First-principles data

Compound, Symmetry, Method, Remark, S_undoped(600 K) [μV/K], S_undoped(900 K) [μV/K]
SnAu2BaS4, C222_1, r2SCAN + spin-orbit coupling, "The undoped crystal's own electrons and holes change the coefficient by 10 μV/K or more up to 10¹⁸ per cm³ at 900 K, and the second set's often at heavier doping and lower temperature too. Those values hang on the gap, and on giving electrons and holes the same relaxation time. r2SCAN usually makes a gap too narrow. HSE06 gives these bands a gap of 1.40 eV", -101, -35